Crystal & Space group & Case & Method & Remark & Result \\
\hline
gas-phase reaction TeCl(SMe) → TeCl + SMe & - & - & PBE0-D3(BJ) & not checked against measurements; spin-orbit coupling is treated only roughly & bond dissociation energy at 298 K (as an enthalpy) 218.4 kJ mol⁻¹; ΔS(298 K, 1 bar) for the reaction 140 J/(mol K) \\
rhodium monotelluride & P6_3/mmc, #194 & - & RPBE & not checked against measurements & areal ballistic conductance for transport normal to the (0001) plane 0.919 ×10¹⁵ S/m²; areal ballistic conductance for transport normal to the (10-10) plane 0.690 ×10¹⁵ S/m²; areal ballistic conductance for transport normal to the (11-20) plane 0.705 ×10¹⁵ S/m²; areal ballistic conductance for transport normal to the (10-11) plane 0.739 ×10¹⁵ S/m²; orientation-averaged ballistic conductance per unit area 0.753 ×10¹⁵ S/m² \\
silicon & - & substitutional gallium adjacent to substitutional tin, charge 0, spin 1/2, about C3v symmetry, nucleus: Si with 4 Si at 2.35 to 2.36 Å, 7.74 Å from the atom with the most spin, mean of 3 alike & HSE & probably depends on the cell's size; the isotropic part lacks core polarization & smallest-magnitude principal value of the ²⁹Si hyperfine tensor -1.13 MHz; intermediate-magnitude principal value of the ²⁹Si hyperfine tensor -1.37 MHz; largest-magnitude principal value of the ²⁹Si hyperfine tensor -6.56 MHz \\
F-doped amorphous In-Ga-O (one F_O, In:Ga = 3:1) & - & mean over sites & HSE06 (relaxed in HSE06) & a learned potential made the glass; not checked against measurements; some sites trap no further electrons; some of its traps are shallow in r2SCAN, and may ionise in a larger cell & (-1/+1) level's depth below the conduction band minimum -1.25 eV \\
a-SiO2 (4.1 OH/nm²) & - & inhibitor layer of methoxytrimethylsilane (bound by SiMe3(OMe) + H* → SiC3H9* + CH4O), 1.45 nm² cell, 0.7 molecules per nm² & r2SCAN+rVV10 & one patch of a glass that a learned potential made; the slab has a lower form; this layer may not form & highest occupied level of the slab relative to vacuum -7.64 eV; E_LUMO of the slab relative to E_vac -1.82 eV \\
gas-phase elimination of an atomic hydrogen anion from TiH3Cl⁻ to leave TiH2Cl & - & - & ωB97M-V//ωB97X-D3(BJ) & not checked against measurements & 0 K dissociation energy 3.55 eV \\
the reaction CCCCC* → CCCC* + C* on Ru(10-15) & - & - & RPBE//rev-vdW-DF2 & not checked against measurements & Δ_rE for separately adsorbed species -0.58 eV \\
isolated neutral Ca–Nb atom pair & - & lowest electronic state found, relative to the separate atoms & scalar-relativistic LDA & not checked against measurements & E_int at R = 0.6 Å 835.0 eV; E_int at R = 0.7 Å 507.3 eV; E_int at R = 0.8 Å 311.1 eV; E_int at R = 0.9 Å 190.5 eV; E_int at R = 1 Å 120.9 eV; E_int at R = 1.1 Å 77.91 eV \\
reaction Rh(acac)(cod)* → Rh(cod)* + acac* on Rh(111) precovered with 0.6 acac per nm² & - & 1.57 nm² cell, acac: acetylacetonate, cod: 1,5-cyclooctadiene & RPBE//rev-vdW-DF2 & DFT didn't follow the whole path; the reactant is unbound in this method, so this means little & activation energy from the adsorbed reactant 0.20 eV \\
an O vacancy in amorphous In-Zn oxide (In:Zn = 1:5) & - & mean over samples, Fermi level at the conduction band minimum, against ½O2 & HSE06 (relaxed in HSE06) & a learned potential made the glass; not checked against measurements & formation energy at the most stable site in charge state +2 1.85 eV; formation energy at the most stable site in charge state 0 2.47 eV \\
CHCC* dissociation to CH* + C2* on CoSi2(111)-Si & - & - & optB88-vdW//rev-vdW-DF2 & the same calculation in rev-vdW-DF2 missed its lab check & activation energy from the adsorbed reactant 1.24 eV \\
N(CH3)2 adsorbed on the (110) facet of Al3Ta with Al as the terminating layer & - & - & r2SCAN+rVV10//rev-vdW-DF2 & the same calculation in rev-vdW-DF2 missed its lab check & E_form (ref. CH4(g), NH3(g), H2(g)) 0.83 eV \\
m-zirconia & - & interstitial hydrogen atom adjacent to an interstitial hydrogen atom, charge -1, spin 1/2, about C1 symmetry, nucleus: Zr with 7 O at 2.05 to 2.28 Å, 5.72 Å from the atom with the most spin & HSE & hardly checked against measurements for such a metal; this charge is never the stable one; much of the isotropic part may be the PAW potential's error; the isotropic part is numerically unsure by about 3 MHz; the orbital term is left out, and may be large; the isotropic part lacks core polarization & ⁹¹Zr isotropic hyperfine coupling constant -5.72 MHz \\
an isolated pair of neutral Re atoms & - & lowest electronic state found, relative to the separate atoms & scalar-relativistic LDA & not checked against measurements; lacks spin-orbit coupling, which matters here & E_int at R = 1.8 Å -3.936 eV; E_int at R = 2 Å -5.690 eV \\
cleavage of hydrogen from surface-bound MoH2, with MoH and H both staying adsorbed, on Mo3Si(110) terminated by silicon & - & - & r2SCAN+rVV10//rev-vdW-DF2 & the same calculation in rev-vdW-DF2 missed its lab check & activation energy from the adsorbed reactant 0.23 eV \\
Ca2Pd3Sb4 & I4/mmm, #139 & r2SCAN structure & GGA-PBEsol & - & average carrier speed at the Fermi level 5.61 ×10⁵ m/s \\
the gas-phase dissociation Ir(MeCp)(CO) → Ir(MeCp) + CO & - & - & B2GP-PLYP-D3(BJ)//ωB97X-D3(BJ) & not checked against measurements; a ground state's spin is unsure & bond dissociation energy at 0 K 3.15 eV \\
interstitial O in amorphous Ga-Zn oxide (Ga:Zn = 1:5) & - & at a site where it rests at charge 0 as a peroxide ion, with O bonded to Zn at 1.93 Å, Zn at 2.08 Å, and O bonded to Zn at 1.94 Å, Zn at 1.98 Å & r²SCAN & a learned potential made the glass; not checked against measurements, and a related check on crystals missed; a single hole may be bound too weakly; one site in one model; a lower form of another sort isn't counted & (-1/0) level's depth below the conduction band minimum 0.50 eV; (-1/0) level relative to the valence band maximum 0.82 eV \\
a-Al2O3 (7.2 OH/nm²) & - & C atom (bonded to 3 F and C; one of 2 alike) of intact adsorbed hexafluoroacetylacetone (enol), coverage 0.90 per nm² & HSE06 ΔSCF on r2SCAN+rVV10 geometries & not checked against measurements; one small patch, and a learned potential made the glass; the surface is metastable, as it has a lower form; less sure, as electrons probably drifted into a level that the hole pulls down & C 1s XPS chemical shift vs. gas-phase Hhfac (reference C bound to 3 F and C, heavy-neighbor distances 1.34, 1.34, 1.34 and 1.52 Å) -1.08 eV \\
Cl_O in amorphous In-Ga-Zn-O (In:Ga:Zn = 1:1:2) & - & Fermi level at the conduction band minimum, against ½Cl2 and ½O2 & DD-PBE0 & a learned potential made the glass; not checked against measurements; some of its traps are shallow in r2SCAN, and may ionise in a larger cell & standard deviation of the defect formation energy across sites (q = -1) 1.23 eV \\
amorphous phase of In-Ga-Zn-O with 2:1:1 cation stoichiometry & - & O atom (bonded to 2 In and 2 Zn; 3.22 Å from the defect) at interstitial H (charge -1; as H on metal; nearest metals In at 1.8 Å, In at 2.3 Å, Zn at 2.4 Å, Zn at 3.0 Å and Zn at 3.1 Å) & LAK on r2SCAN geometries & such values missed their lab check; a learned potential made the glass; usually not the lowest form at this charge; the sign means little, as η is near 1 & ¹⁷O quadrupolar coupling constant C_Q -1.61 MHz \\
InGaZnO4 in a low-density amorphous state at 4.75 g/cm³ & - & O atom (bonded to 1 In, 1 Ga and 1 Zn; 2.82 Å from the defect) at an O vacancy (charge 0; the missing O was bonded to 2 In and 1 Ga; nearest metals In at 1.7 Å, Ga at 1.7 Å, In at 1.8 Å, Zn at 3.4 Å and In at 3.8 Å) & r²SCAN & such values missed their lab check; a learned potential made the glass & ¹⁷O quadrupolar coupling constant C_Q 5.17 MHz; quadrupolar asymmetry 0.57 \\
polar orthorhombic (Pca21) Hf0.5Zr0.5O2 with Gd on 12.5% of the cation sites and compensating vacancies on 3.12% of the O sites & - & stress-free, one quasi-random Hf14Zr14Gd4O62 cell, uniform polarization reversal with oxygen crossing the cation planes, through Pbcm & GGA-PBEsol & not checked against measurements & energy barrier for polarization reversal 161.6 meV per formula unit; energy offset of the reversed-polarization state from the starting state, without dopant migration 24.1 meV per formula unit; half the switched polarization along c 69.9 μC cm⁻² \\
inward diffusion of C at the Ir(100) surface & - & 1.7 C atoms/nm², from its most stable site on the surface to that up to 2.15 Å deep & rev-vdW-DF2 & the real surface reconstructs, unlike this one & overall ΔE‡ (no ZPE correction) 2.63 eV; ZPE correction to the activation energy -0.01 eV; preexponential factor A at 300 °C 6.8e+12 s⁻¹ \\